When rock-salt AlAs [Fm-3m] is calculated with DFT-PBE (remark: doubtful: it includes the strain energy of another functional's geometry), the energy relative to zinc blende is 275.8 meV/atom. When wurtzite BAs is calculated with DFT-PBE, the energy relative to zinc blende is 9.82 meV/atom. When ZnSe (zinc selenide) [P6₃/mmc, #194] is calculated with r²SCAN+D3(BJ), the energy relative to zinc blende is 304.5 meV/atom.